B diffusion along the Σ3 (112)[1-10] symmetric tilt grain boundary in bcc W; PBEsol (remark: the same calculation in r2SCAN missed its lab check); E$_{seg}$ relative to the most stable bulk W site (negative = bound): -1.64 eV